## Y-Ru-In compound Y$_{3}$Ru$_{2}$In (P4/mmm), +2% axial strain in the [100] direction
HSEsol results
electronic density of states near the Fermi level (within about 0.2 eV): 0.393 states/eV per atom
strain energy: 3.311 meV/atom
σ (uniaxial, tension positive): 2.799 GPa